Simulation summary

- Li-Hf co-doped wurtzite GaN with 12.5% Li and 25% Hf on the cation sites, stress-free, one quasi-random Ga30Hf12Li6N48 cell, uniform polarization reversal through the layered hexagonal structure: r²SCAN (remark: not checked against measurements) energy barrier to polarisation reversal, ΔE_b 155.0 meV per formula unit, energy difference between the reversed and initial states at fixed dopant positions -3.6 meV per formula unit, half the switched polarization along c 111.5 μC cm⁻²
- Lu-substituted polar orthorhombic ZrO2 with Lu on 6.25% of cation sites and 1.56% of the O sites vacant to compensate it, (111) film at -2% biaxial strain, one quasi-random Zr30Lu2O63 cell, uniform polarization reversal with oxygen crossing the cation planes, through Pbcm: LDA (remark: not checked against measurements) energy barrier to polarisation reversal, ΔE_b 120.2 meV per formula unit, energy difference between the reversed and initial states at fixed dopant positions 6.4 meV per formula unit, half the switched polarization along c 67.0 μC cm⁻²
- wurtzite Al0.67Sc0.33N with Zn on 8.33% of the cation sites and O on 8.33% of the anion sites, stress-free, one quasi-random Al28Sc16Zn4N44O4 cell, uniform polarization reversal through the layered hexagonal structure: LDA (remark: not checked against measurements) energy barrier to polarisation reversal, ΔE_b 57.8 meV per formula unit, energy difference between the reversed and initial states at fixed dopant positions 17.5 meV per formula unit
- orthorhombic (oIII, Pca2_1) ZrO2 with 1.56% of its oxygen sites left vacant without charge compensation, (001) film at +2% biaxial strain, Zr32O63 cell, uniform polarization reversal with the polar and spacer layers swapping roles: r²SCAN (remark: not checked against measurements) energy barrier to polarisation reversal, ΔE_b 22.2 meV per formula unit, energy difference between the reversed and initial states at fixed dopant positions 9.3 meV per formula unit, half the switched polarization along c 43.0 μC cm⁻²
- Li-Si co-doped wurtzite GaN with 4.17% Li and 8.33% Si on the cation sites, stress-free, one quasi-random Ga42Si4Li2N48 cell, uniform polarization reversal through the layered hexagonal structure: GGA-PBEsol (remark: not checked against measurements) energy barrier to polarisation reversal, ΔE_b 440.0 meV per formula unit, energy difference between the reversed and initial states at fixed dopant positions -2.1 meV per formula unit, half the switched polarization along c 135.1 μC cm⁻²
- Ba-substituted polar orthorhombic Hf0.25Zr0.75O2 with Ba on 3.12% of cation sites and 1.56% of the O sites vacant to compensate it, stress-free, one quasi-random Zr24Hf7BaO63 cell, uniform polarization reversal with the polar and spacer layers swapping roles: HSE06 on r2SCAN+rVV10 geometries (remark: not checked against measurements) energy barrier to polarisation reversal, ΔE_b 54.4 meV per formula unit
- polar orthorhombic (Pca21) ZrO2 with La on 6.25% of the cation sites and compensating vacancies on 1.56% of the O sites, (001) film at -3% biaxial strain, one quasi-random Zr30La2O63 cell, uniform polarization reversal with oxygen crossing the cation planes, through Pbcm: HSE06 on r2SCAN+rVV10 geometries (remark: not checked against measurements) energy barrier to polarisation reversal, ΔE_b 118.3 meV per formula unit
- Ba-substituted polar orthorhombic Hf0.5Zr0.5O2 with Ba on 6.25% of cation sites and 3.12% of the O sites vacant to compensate it, (001) film at -2% biaxial strain, one quasi-random Hf15Zr15Ba2O62 cell, uniform polarization reversal with oxygen crossing the cation planes, through Pbcm: LDA (remark: not checked against measurements) energy barrier to polarisation reversal, ΔE_b 118.2 meV per formula unit, energy difference between the reversed and initial states at fixed dopant positions -0.7 meV per formula unit, half the switched polarization along c 58.9 μC cm⁻²